Computed values

[DFT-r2SCAN] amorphous phase of InGaZnO₄ (270 K/ps quench), Zn atom (bonded to 3 O; to 4 O without the defect; 2.16 Å from the defect) at an O vacancy (charge 0; the missing O was bonded to 1 In, 1 Ga and 2 Zn; nearest metals Ga at 1.5 Å, In at 1.9 Å, Zn at 2.2 Å, Zn at 2.5 Å and In at 3.5 Å) (remark: not checked against measurements; a learned potential made the glass; with the core hole its sign may differ): initial-state ΔBE(Zn 1s) vs. the Zn mean in the defect-free film = 0.73 eV, initial-state Zn 1s core-level binding energy shift relative to the same atom in the defect-free structure = 0.69 eV